DFT results

Calculations on the reaction O-[C2H6ClSi]* + MoCl5 → O-MoCl4* + [C2H6ClSi]Cl at a full inhibitor layer of dichlorodimethylsilane (bound by SiMe2Cl2 + H* → SiC2H6Cl* + HCl; 3.6 per nm²) on amorphous Al₂O₃ with 7.2 OH/nm² (1.11 nm² cell) with r²SCAN+rVV10 (remark: not checked against measurements; from a constrained structure, not a true saddle; one patch of a glass that a learned potential made; the slab has a lower form) yield a TS energy relative to separated reactants of 2.98 eV and a reaction barrier from the adsorbed state of 3.49 eV.

With HSE06 on r²SCAN geometries, we obtain for an O atom (bonded to 2 In and 2 Zn at 1.95 to 2.11 Å) in amorphous indium gallium zinc oxide with an atomic ratio of In:Ga:Zn = 2:1:1 (defect-free, quenched sample 1) (remark: such values missed their lab check; a learned potential made the glass) a C_Q (e²qQ/h) of ¹⁷O of 2.36 MHz.

With scalar-relativistic r²SCAN, we obtain for a single gas-phase pair of neutral Li and Pd atoms (lowest electronic state found, spin-unrestricted) an expectation value of S² at a separation of 0.35 Å of 0.75, an expectation value of S² at a separation of 0.4 Å of 0.75, an expectation value of S² at a separation of 0.45 Å of 0.75, an expectation value of S² at a separation of 0.5 Å of 0.75, an expectation value of S² at a separation of 0.6 Å of 0.75 and an expectation value of S² at a separation of 0.7 Å of 0.75.

Calculations on the reaction GaCH3(g) + H* → GaH(CH3)* (insertion in a surface bond) at a surface P atom on H:In₀.₅Ga₀.₅P(001)-2×2 (one H on each dimer, 1.28 nm² cell) with transition-state theory on HSE06-D3(BJ)//r²SCAN+rVV10 (remark: not checked against measurements; one random arrangement of the alloy) yield a common logarithm of the barrier-crossing frequency per free site, in s⁻¹, from the gas at 1 Torr and 400 °C of 4.0, a common logarithm of the barrier-crossing frequency per free site, in s⁻¹, from the gas at 1 Torr and 550 °C of 3.7, a common logarithm of the barrier-crossing frequency per free site, in s⁻¹, from the gas at 1 Torr and 700 °C of 3.6, a log10 k_ads→TS (k in s⁻¹) at 400 °C of 8.0, a log10 k_ads→TS (k in s⁻¹) at 550 °C of 8.8 and a log10 k_ads→TS (k in s⁻¹) at 700 °C of 9.3.